Simulation summary

crystal, space group, method, rigidity modulus [GPa], Young's modulus E [GPa]
InMnTi2, P4/mmm, r2SCAN, 52, 130